1. triclinic C4H12O14P2Zn (P-1): r²SCAN+rVV10 electron mass (at 7° from a) 1.6 m_e, electron mass (at 13° from b) 2.9 m_e
2. orthorhombic K2ZnTe2 (Ibam): r²SCAN+rVV10 electron mass (along b) 0.55 m_e, electron mass (along a) 0.81 m_e, electron mass (along c) 2.2 m_e
3. Hf2ZrGeO8 (I-42m): DFT (r2SCAN) electron mass (in the ab plane) 4.2 m_e, electron mass (along c) 12 m_e
4. Fr2Ga2Sb2O7 (P-3m1): DFT (r2SCAN) electron mass (in the ab plane) 0.76 m_e, electron mass (along c) 1.9 m_e
5. tetragonal CsPdPS4 (I4/mcm): r²SCAN+rVV10 electron mass (in the ab plane) 1.0 m_e, electron mass (along c) 0.63 m_e
6. monoclinic ZrGe2F8 (C2/m): r²SCAN+rVV10 electron mass (at 7° from [10−1]) 1.2 m_e, electron mass (at 26° from [101]) 4.5 m_e, electron mass (along b) 31 m_e
7. monoclinic Na2TlNpS4 (P2/m): DFT (r2SCAN) electron mass (along b) 1.4 m_e, electron mass (at 13° from the normal to the bc plane) 11 m_e
8. Rb2MnSeS2 (C2/m): r²SCAN+rVV10 electron mass (along b) 1.5 m_e, electron mass (at 10° from c) 13 m_e
9. rhombohedral Ba7Ti2Ta4O21 (R-3m): DFT (r2SCAN) electron mass (in the ab plane) 1.7 m_e
10. trigonal SrBiTaO6 (P-31c): DFT (r2SCAN) electron mass (in the ab plane) 0.47 m_e, electron mass (along c) 8.6 m_e
11. monoclinic RbIrO4 (C2/c): DFT (r2SCAN) electron mass (at 12° from c) 6.8 m_e, electron mass (at 12° from the normal to the bc plane) 8.6 m_e
12. Ce3MgAlS7 (P63): DFT (r2SCAN) electron mass (along c) 31 m_e
13. monoclinic CrTaO4 (P21/c): r²SCAN+U electron mass (at 4° from c) 0.45 m_e, electron mass (along b) 0.89 m_e, electron mass (at 4° from the normal to the bc plane) 6.0 m_e
14. triclinic Cr2Ti5O13 (P-1): r²SCAN+U electron mass (at 8° from the normal to the ac plane) 0.84 m_e, electron mass (at 5° from a) 3.4 m_e
15. CuAlP2S6 (R3): r²SCAN+rVV10 electron mass (in the ab plane) 0.26 m_e, electron mass (along c) 1.7 m_e
16. triclinic Bi7ScTi6O24 (P1): DFT (r2SCAN) electron mass (at 6° from b) 0.84 m_e, electron mass (at 6° from the normal to the bc plane) 0.88 m_e
17. monoclinic GdGaGe2O7 (P21/c): DFT (r2SCAN) electron mass (along b) 0.35 m_e, electron mass (at 4° from c) 0.37 m_e, electron mass (at 4° from the normal to the bc plane) 0.40 m_e
18. trigonal CsPbInBr6 (P312): r²SCAN+rVV10 electron mass (in the ab plane) 1.2 m_e, electron mass (along c) 0.86 m_e
19. BiTaO4 (P-1): DFT (r2SCAN) electron mass (at 5° from c) 0.64 m_e, electron mass (at 17° from the normal to the bc plane) 3.0 m_e, electron mass (at 19° from b) 5.6 m_e
20. KGdGeSe4 (P21): r²SCAN+rVV10 electron mass (along b) 0.51 m_e, electron mass (at 3° from a) 2.5 m_e, electron mass (at 3° from the normal to the ab plane) 18 m_e
21. trigonal AgCuF6 (P312): DFT (r2SCAN) electron mass (in the ab plane) 2.8 m_e, electron mass (along c) 1.9 m_e
22. Sc2Se3 (Fddd): DFT (r2SCAN) electron mass (along b) 0.43 m_e, electron mass (along a) 0.48 m_e, electron mass (along c) 0.55 m_e
23. MgSn2O3 (Pnma): DFT (r2SCAN) electron mass (along c) 0.25 m_e, electron mass (along b) 0.49 m_e, electron mass (along a) 0.65 m_e
24. monoclinic SrSc2F8 (C2/m): DFT (r2SCAN) electron mass (at 22° from c) 2.5 m_e, electron mass (at 2° from [101]) 6.9 m_e